Computed values

Mo6SbS8 (R-3, no. 148), after r2SCAN structural relaxation by LAK -> ρλ along the a axis at constant λ 70.0 ×10⁻¹⁶ Ω m², ρ₀λ product along c (constant mean free path approximation) 25.2 ×10⁻¹⁶ Ω m², ρλ (constant λ, from direction-averaged σ) 44.0 ×10⁻¹⁶ Ω m²
Ru2Al3 (I4/mmm, no. 139), after r2SCAN structural relaxation by HSE06 -> ρλ along the a axis at constant λ 14.0 ×10⁻¹⁶ Ω m², ρ₀λ product along c (constant mean free path approximation) 31.9 ×10⁻¹⁶ Ω m², ρλ (constant λ, from direction-averaged σ) 17.2 ×10⁻¹⁶ Ω m²
Ta3AlC2 (P63/mmc) by r2SCAN (remark: not checked against measurements) -> ρλ along the a axis at constant λ 72.3 ×10⁻¹⁶ Ω m², ρ₀λ product along c (constant mean free path approximation) 94.6 ×10⁻¹⁶ Ω m², direction-averaged ρ₀λ product (constant mean free path approximation) 78.5 ×10⁻¹⁶ Ω m²
Li7Sn2 (Cmmm, no. 65), r2SCAN cell and atomic positions, with b > a > c by PBEsol -> ρλ along the a axis at constant λ 49.3 ×10⁻¹⁶ Ω m², resistivity–mean free path product for transport along b, constant-λ approximation 104 ×10⁻¹⁶ Ω m², ρ₀λ product along c (constant mean free path approximation) 26.6 ×10⁻¹⁶ Ω m², ρλ (constant λ, from direction-averaged σ) 44.4 ×10⁻¹⁶ Ω m²
ZrRhGa (P-62m, no. 189), after r2SCAN structural relaxation by PBEsol -> ρλ along the a axis at constant λ 26.5 ×10⁻¹⁶ Ω m², ρ₀λ product along c (constant mean free path approximation) 11.1 ×10⁻¹⁶ Ω m², ρλ (constant λ, from direction-averaged σ) 18.1 ×10⁻¹⁶ Ω m²
LuAl (Pbcm, no. 57), r2SCAN cell and atomic positions, with b > a > c by PBEsol -> ρλ along the a axis at constant λ 27.6 ×10⁻¹⁶ Ω m², resistivity–mean free path product for transport along b, constant-λ approximation 26.9 ×10⁻¹⁶ Ω m², ρ₀λ product along c (constant mean free path approximation) 14.3 ×10⁻¹⁶ Ω m², ρλ (constant λ, from direction-averaged σ) 20.9 ×10⁻¹⁶ Ω m²
CsCl-type ruthenium aluminide, after r2SCAN structural relaxation by HSE06 -> ρλ at constant λ 5.80 ×10⁻¹⁶ Ω m²
LaNiSb (P6_3/mmc, no. 194), after r2SCAN structural relaxation by LAK -> ρλ along the a axis at constant λ 31.8 ×10⁻¹⁶ Ω m², ρ₀λ product along c (constant mean free path approximation) 78.2 ×10⁻¹⁶ Ω m², ρλ (constant λ, from direction-averaged σ) 39.7 ×10⁻¹⁶ Ω m²